Simulation summary

Cr2GaN [P63/mmc], double counting: fixed, bands: r2scan, kelvin: 600 by r²SCAN+DMFT at 600 K with a fixed double counting, paramagnetic => DMFT spectral gap in the paramagnetic state 0.0 eV, DMFT long-time local moment along one axis in the paramagnetic state, maximum over sites 1.83 μ_B, highest DMFT-calculated instantaneous local moment along the quantization axis 2.60 μ_B
W2Th2O7 [Fd-3m] by r²SCAN => mass density 10.51 g/cm3, signed distance to the hull of all other phases (positive above) 422 meV atom⁻¹, crystal binding energy relative to isolated atoms 7.06 eV/atom
ZnRhTa [P63/mmc] by r²SCAN => mass density 13.06 g/cm3, signed distance to the hull of all other phases (positive above) 89 meV atom⁻¹, crystal binding energy relative to isolated atoms 5.35 eV/atom, Fermi-level density of states 0.63 per eV per atom
FeLa2S4 [I-42d] by r²SCAN+rVV10 => largest site-resolved magnetic moment 3.43 μ_B, magnetic polarization J 0.00 T, magnetic energy difference ΔE = E_other − EFM (lowest-energy other order) -8 meV per magnetic atom
V3AlLi2S8 [C2/m] by r²SCAN => largest site-resolved magnetic moment 1.32 μ_B, magnetic polarization J 0.19 T, magnitude of the spin polarisation P at the Fermi energy 100 %, magnetic energy difference ΔE = E_other − EFM (lowest-energy other order) 5.7 meV per magnetic atom
Fe3MnV4 [P-4m2] by r²SCAN => net magnetic moment μ 0.88 μ_B/atom
AlNiCoTa [F-43m] by r²SCAN => net magnetic moment μ 0.00 μ_B/atom
LiInI4 (lithium tetraiodoindate) [P21/c], (10-2) face by r²SCAN+rVV10 => specific surface energy 0.14 J m⁻²
GaAuPd2O5 [Pm] by r²SCAN => mass density 8.07 g/cm3, signed distance to the hull of all other phases (positive above) 59 meV atom⁻¹, crystal binding energy relative to isolated atoms 4.02 eV/atom, Fermi-level density of states 0.09 per eV per atom
NiMg3Sb [P-3m1] by r²SCAN+rVV10 => heat of formation -0.19 eV/atom
TaNbO4 [Pc], (10-1) surface by r²SCAN (remark: may be polar) => specific surface energy 1.39 J m⁻²
Cu3Pd4Co [Im-3m] by r²SCAN => mass density 10.55 g/cm3, signed distance to the hull of all other phases (positive above) -2 meV atom⁻¹, crystal binding energy relative to isolated atoms 4.20 eV/atom, Fermi-level density of states 0.49 per eV per atom
wurtzite beryllia by HSE06 => computed Eg 9.57 eV; vs experiment: band gap = 10.59 eV (wurtzite)
Ca2SnI3 [R-3m] by HSE06 => computed smallest valence-to-conduction band separation at the same k-point 1.38 eV, computed band gap including spin-orbit coupling 1.08 eV
PtMnMgCuSe4 [P-4m2] by r²SCAN => largest site-resolved magnetic moment 4.18 μ_B, magnetic polarization J 0.00 T, magnitude of the spin polarisation P at the Fermi energy 0.00 %, magnetic energy difference ΔE = E_other − EFM (lowest-energy other order) -9 meV per magnetic atom
L12 CoNi3 [Pm-3m] by r²SCAN => mass density 9.16 g/cm3, signed distance to the hull of all other phases (positive above) 29 meV atom⁻¹, crystal binding energy relative to isolated atoms 4.66 eV/atom, Fermi-level density of states 1.27 per eV per atom